DFT results

formula & case & functional & Ti–F distance (bond broken in the reaction) [Å] & Mayer bond index of the Ti-F bond that the reaction cleaves & Ti–Cl distance (bond broken in the reaction) [Å] & Mayer bond index of the Ti-Cl bond that the reaction cleaves & r(Ti–Cl) for the bond made in the reaction [Å] & Mayer bond index of the Ti-Cl bond that the reaction creates \\
\hline
TiF$_4$ + TiCl$_4$ → TiClF$_3$ + TiCl$_3$F TS (ligand exchange, gas phase) & singlet path, step 1 of 2 & ωB97X-D3(BJ) & 1.77 & 0.85 & 2.20 & 1.03 & 3.03 & 0.15 \\